{"compound": "BaIn2I6", "space_group": "R3, #146", "method": "DFT-HSE06", "calculated least direct gap [eV]": 3.10}
{"compound": "Lu2WO6", "space_group": "P2_12_12_1, #19", "system": "temperature: 300", "method": "DFT-HSE06", "lattice thermal conductivity along c at 300 K by the Boltzmann equation in HSE06 [W/(m K)]": 2.86}
{"compound": "LiGeTe2", "space_group": "P-1, #2", "method": "Boltzmann equation in r2SCAN", "mean width of the phonons, as a share of their frequency, at 300 K by the Boltzmann equation in r2SCAN [%]": 17.60}
{"compound": "Y5Sb4Te", "space_group": "Immm, #71", "method": "r2SCAN+rVV10", "plasma frequency along a [eV]": 3.04, "plasma frequency along b [eV]": 3.36, "plasma frequency along c [eV]": 2.84, "highest plasma frequency of any direction [eV]": 3.36}